Simulation summary

Q: What does HISS+SOC give for a (100) surface slab of Fr4OCl2 (≈14-Å-thick layer with the outermost Fr substituted by Cs, indices in the ordered crystal's lattice basis)?
A: The EA is 1.29 eV.

Task: estimate the SCAN+rVV10 result for the (100) facet of In2AlAs2Sb (space group I-4m2) (8.6 Å thick layer).
Answer: EA 3.96 eV

Task: estimate the r²SCAN result for the (11-20) facet of Cs3Cl2Br (space group P-3m1) (9.9 Å thick layer).
Answer: EA 0.88 eV

Q: What does PBEsol give for the (110) surface of Sr3CaS4 (space group P4/mmm) (5.9 Å film)?
A: The EA is 2.04 eV.

Task: estimate the r²SCAN+D3(BJ)-ATM result for the (110) surface of Ba2CdTeO6 (space group Fm-3m) (5.9 Å film).
Answer: EA 4.30 eV

Task: estimate the r²SCAN result for the (110) facet of NiAlS2 (space group I-42d) (3.7 Å thick layer).
Answer: EA 4.66 eV

Q: What does r²SCAN+D3(BJ)-ATM give for the (010) facet of CaNb2O6 (calcium metaniobate) (space group C2/m) (7.6 Å thick layer)?
A: The EA is 2.77 eV.

Task: estimate the sX-LDA result for a 2D slab of Sn3TeSe8 (space group R-3m) (1 monolayer) (remark: doubtful: this k-mesh is coarse for a metal).
Answer: EA 5.44 eV

Q: What does r²SCAN+rVV10 give for a 2D slab of HfZrTiS6?
A: The EA is 5.62 eV.

Q: What does PBEsol give for the (110) facet of Zn2CdS3 (space group Cmc2_1) (5.8 Å thick layer)?
A: The EA is 3.70 eV.

Task: estimate the PBEsol result for the (100) facet of CaCu2O3 (space group Pmmn) (8.1 Å thick layer).
Answer: EA 3.88 eV

Task: estimate the r²SCAN result for the (110) facet of tetragonal silver indium selenide (6.4 Å thick layer).
Answer: EA 4.16 eV